Calculated properties

Formula; Case; Theory; Remark; E_seg at the most stable site (reference: most stable site in bulk W, negative = bound) [eV]
Ti at the (210)[001] Σ5 STGB of bcc W; 1.11 solute atoms/nm²; PBEsol; the same calculation in r2SCAN missed its lab check; 0.01